Simulation summary

| Formula | Case | Theory | Remark | Result |
|---|---|---|---|---|
| fluorinated bixbyite-type In2O3(111) with 3.4 F atoms/nm² in bridge sites | F atom (bonded to 3 In of the surface) of reacted MoF6 (split into F5MoO (with O from the slab, on In) and F (on In)), adsorbed at an areal density of 0.56/nm² | PBEsol ΔSCF on r²SCAN+rVV10 geometries | its lab check passed, but had no case like this; other products may be lower | F 1s BE (vs. E_vac of the adsorbate-free surface, one-point calibration to experiment) 690.13 eV |
| Hf on the Si site near the interface of HfO2 on Si(001) | 8.1 Å into the Si from interface 2, the lower (001) face of Si against HfO2, at a site bonded to 4 Si | HSE06 hybrid DFT | one site in one model; one charge is only metastable; includes a wider rearrangement of the stack; its depth differs with its charge | trap energy E_T − E_V for the +1/0 transition, with respect to the a-HfO2 valence band 2.41 eV; thermodynamic transition level (+1/0), energy below the conduction band minimum of amorphous HfO2 3.15 eV |